A neutral Mn monovacancy in Mn2AlSi (P4/mmm) (32-atom cell, from the pure elements) was studied in r2SCAN (remark: doubtful: the cells may be in different spin or electronic states, so their differences needn't come from the stated change), where its energy of formation equals 0.01 eV. A neutral Si-on-Au antisite in BaAu2SiSe4 (I222) (32-atom cell, from the pure elements) was studied in r2SCAN, where its energy of formation equals 2.11 eV. A neutral W monovacancy in HfWRuC (P-6m2) (32-atom cell, from the pure elements) was studied in r2SCAN, where its energy of formation equals 3.53 eV. A neutral interstitial N atom in Ta5V5Si6 (Amm2) (32-atom cell, from the pure elements) was studied in r2SCAN, where its energy of formation equals -3.45 eV. Within r2SCAN, a neutral O interstitial in KLi6IrO6 (R-3m) (28-atom cell, from the pure elements) is found to have an energy of formation of 0.84 eV. Within MACE-MPA-0 (machine-learned potential), a neutral O interstitial in Ca3Cu2O5 (Immm) (50-atom cell, from the pure elements) is found to have an energy of formation of 0.39 eV. A neutral S vacancy (site 2 of 5) in Mo3VS5Se3 (P3m1) (36-atom cell, from the pure elements) was studied in HSE06+D3(BJ) (remark: doubtful: it includes the strain energy of another functional's geometry), where its energy of formation equals 3.99 eV. Within r2SCAN+rVV10, a neutral Si antisite on the Ni site (4-fold site) in LaNi2Si2 (P4/nmm) (30-atom cell, from the pure elements) is found to have an energy of formation of 0.08 eV. Within r2SCAN+SOC, a neutral Pt antisite on the Cu site in YPt2Cu2 (I4/mmm) (25-atom cell, from the pure elements) (remark: doubtful: it includes the strain energy of another functional's geometry) is found to have an energy of formation of -0.26 eV. Within PET-OMat-S (machine-learned potential), a neutral Sc monovacancy in ScZrBi (I4/mmm) (30-atom cell, from the pure elements) is found to have an energy of formation of 1.39 eV. A neutral S self-interstitial in Pb2SnS2Te (P3m1) (36-atom cell, from the pure elements) was studied in PBEsol, where its energy of formation equals 0.80 eV. A neutral Ga antisite on the Pt site in RhPt2Ga2 (P-3m1) (45-atom cell, from the pure elements) was studied in r2SCAN-L (remark: doubtful: it includes the strain energy of another functional's geometry), where its energy of formation equals 1.54 eV.